First-principles data

Calculations on KBaAsO4 (Pnma) with HSE06 hybrid DFT yield a calculated least direct gap of 6.03 eV and a calculated band gap with spin-orbit coupling of 6.03 eV.

Calculations on monoclinic Ag₂Cd₂Se₅Sn (C2/m, no. 12) with r2SCAN+rVV10 yield a density of 7.13 g/cm³, an energy above competing phases of 42 meV/atom, a cohesive energy of 3.02 eV/atom and a states at Fermi level of 0.25 per eV per atom.

With r2SCAN meta-GGA, we obtain for Zr3Pd12Zn (P4/mmm) a volume of 15.7 Å³/atom.

Calculations on a (111)-oriented monoclinic CaH₅Sc surface (C2/c, no. 15) with G₀W₀@r2SCAN, with the vacuum from r2SCAN yield an electron affinity by G0W0 of 3.12 eV and an ionisation energy by G0W0 at the most stable face of 6.09 eV.

Calculations on orthorhombic Ba₂CdSe₃ (Pnma, no. 62) with HSE06 hybrid DFT yield a calculated least direct gap of 2.58 eV.

Calculations on a neutral missing N atom in trigonal CHf₄NSn₂ (P3̄m1, no. 164) with r2SCAN meta-GGA yield a change of the net moment by a vacancy of 0.00 μB.

With r2SCAN meta-GGA, we obtain for cubic Cu₃MnTe₄ (P4̄3m, no. 215) a volume of 24.9 Å³/atom.

Calculations on a (0001)-oriented rhombohedral magnesium thioaluminate surface (R3̄m, no. 166) with r2SCAN+rVV10 yield an ionization energy of 5.60 eV.